Calculated properties

compound & symmetry & method & formation energy [eV per atom] \\
\hline
NaAgIn$_{4}$Pb & P4/mmm & DFT-r2SCAN & -0.10 \\
LiSrN & P63/mmc & r2SCAN+rVV10 & -0.57 \\